KPbTa2O6 (Fm-3m) | HSE06 | calculated energy gap 0.00 eV